| compound | symmetry | theory | remark | conduction-band effective mass [m₀] |
|---|---|---|---|---|
| La4C4S3O | Cm | DFT-LDA | - | 2.42 |
| RaAuSeF | P4/nmm | HSE06 hybrid DFT | - | 0.23 |
| CdZnSn2As4 | I-4 | TASK | - | 0.04 |
| CsPbO6I | P312 | mBEEF | - | 0.56 |
| InGeI2Br | Cm | DFT (PBEsol) | - | 0.34 |
| Sc3In3BN7 | R3m | MGGAC | - | 0.41 |
| barium aluminum niobate | Fm-3m | HSE06 hybrid DFT | doubtful | 0.97 |
| CsNaZnS2 | I-4m2 | r2SCAN meta-GGA | - | 0.28 |